First-principles data

- C₁₁H₆F₅NO₂ [P-1, triclinic]: r2SCAN+rVV10 average Bader volume per C atom 8.4 Å^3, average Bader volume per H atom 5.5 Å^3, average Bader volume per O atom 15.9 Å^3, average Bader volume per N atom 10.9 Å^3, average Bader volume per F atom 14.6 Å^3
- LaZrBi₃ [Pbcm, orthorhombic]: r2SCAN+rVV10 average Bader volume per La atom 24.7 Å^3, average Bader volume per Zr atom 17.1 Å^3, average Bader volume per Bi atom 36.6 Å^3
- CaPt₂Al₄ [Pnma, orthorhombic]: DFT (r2SCAN) average Bader volume per Ca atom 12.7 Å^3, average Bader volume per Pt atom 36.0 Å^3, average Bader volume per Al atom 9.4 Å^3
- AgAu₂Zn₂ [P4/mbm, tetragonal]: DFT (r2SCAN) average Bader volume per Ag atom 18.5 Å^3, average Bader volume per Au atom 20.2 Å^3, average Bader volume per Zn atom 12.0 Å^3
- Lu₆Si₄O₁₇ [P2/c, monoclinic]: DFT (r2SCAN) average Bader volume per Lu atom 12.2 Å^3, average Bader volume per Si atom 2.8 Å^3, average Bader volume per O atom 15.2 Å^3
- Cs2Ga6Ge3Te14 [P-3m1]: r2SCAN+rVV10 average Bader volume per Cs atom 41.6 Å^3, average Bader volume per Ga atom 17.6 Å^3, average Bader volume per Ge atom 19.7 Å^3, average Bader volume per Te atom 42.9 Å^3
- CdV₂O₄ [I4₁/a, tetragonal]: r2SCAN+U average Bader volume per Cd atom 16.4 Å^3, average Bader volume per V atom 8.2 Å^3, average Bader volume per O atom 12.5 Å^3
- FeTh₂Se₅ [C2/c, monoclinic]: DFT (r2SCAN) average Bader volume per Fe atom 12.2 Å^3, average Bader volume per Th atom 21.1 Å^3, average Bader volume per Se atom 28.6 Å^3
- Y₁₃Ag₂ [P-1, triclinic]: DFT (r2SCAN) average Bader volume per Y atom 29.2 Å^3, average Bader volume per Ag atom 39.8 Å^3
- CaPuBr₆ [R-3, rhombohedral]: r2SCAN+U average Bader volume per Ca atom 14.2 Å^3, average Bader volume per Pu atom 19.3 Å^3, average Bader volume per Br atom 39.8 Å^3
- K2SeO4 [Fddd]: DFT (r2SCAN) average Bader volume per K atom 20.4 Å^3, average Bader volume per Se atom 8.6 Å^3, average Bader volume per O atom 19.2 Å^3
- Ba₁₄Ir₃Au₆ [P3m1, trigonal]: DFT (r2SCAN) average Bader volume per Ba atom 34.0 Å^3, average Bader volume per Ir atom 44.3 Å^3, average Bader volume per Au atom 46.9 Å^3
- MgAg₅Sn [C2/c, monoclinic]: DFT (r2SCAN) average Bader volume per Mg atom 6.7 Å^3, average Bader volume per Ag atom 20.4 Å^3, average Bader volume per Sn atom 22.8 Å^3
- Ba₈GeN₂ [C2/m, monoclinic]: r2SCAN+rVV10 average Bader volume per Ba atom 55.5 Å^3, average Bader volume per Ge atom 65.9 Å^3, average Bader volume per N atom 25.9 Å^3
- PtAu₂Sn₄ [C2/m, monoclinic]: DFT (r2SCAN) average Bader volume per Pt atom 23.1 Å^3, average Bader volume per Au atom 24.5 Å^3, average Bader volume per Sn atom 22.3 Å^3
- Rb₂WBr₂F₄ [I4/mmm, tetragonal]: r2SCAN+U+rVV10 average Bader volume per Rb atom 27.6 Å^3, average Bader volume per W atom 12.0 Å^3, average Bader volume per Br atom 35.0 Å^3, average Bader volume per F atom 16.8 Å^3